Sc2MgO4 in R3m, No. 160 (at 10 GPa) was studied in GGA-PBEsol, where its low-frequency dielectric constant equals 16.6.

Within GGA-PBEsol, GeSiO4 in Cmmm (-2% biaxial strain in the (100) plane) is found to have a low-frequency dielectric constant of 11.3.

half-Heusler TiPtGe in F-43m (+2.4% uniaxial strain along [001]) was studied in GGA-PBE, where its low-frequency dielectric constant equals 25.2.

ordered AlP0.2As0.8 in R3m, No. 160 (biaxial ε∥ = +1%, (0001) plane) was studied in GGA-PBEsol, where its low-frequency dielectric constant equals 11.5.

LiAgCl2 in Pmn21, No. 31 was studied in GGA-PBE, where its low-frequency dielectric constant equals 6.1.

Within PBE+D3(BJ), ZnSn3O4 in I4mm, No. 107 (uniaxial [001] strain of -2%) is found to have a low-frequency dielectric constant of 17.1.

Within GGA-PBE, AlCl3 in P321 is found to have a low-frequency dielectric constant of 19.6.

Ga5AlP6 in P3m1, No. 156 (biaxial ε∥ = +1%, (0001) plane) was studied in GGA-PBE (remark: doubtful), where its low-frequency dielectric constant equals 12.4.